With r2SCAN+rVV10, we obtain for P-3m1 PtSe2(0001) on F-43m ZnS(111)A a shortest interfacial contact distance of 2.70 Å and an interface dipole potential step ΔV of -0.28 eV.
Calculations on the bcc Ta(100)/tetragonal NiSi₃P₄(100) interface with r2SCAN+rVV10 yield a shortest interfacial contact distance of 2.40 Å and an interface dipole potential step ΔV of -0.93 eV.
Calculations on P-31m Ta2N(0001) on P4/nmm CaHCl(001) with r2SCAN+rVV10 yield a shortest interfacial contact distance of 2.61 Å and an interface dipole potential step ΔV of 1.19 eV.
Calculations on Pm-3m TiRu(110) on Pm-3m K3OI(110) with r2SCAN+rVV10 yield a shortest interfacial contact distance of 3.22 Å and an interface dipole potential step ΔV of 3.09 eV.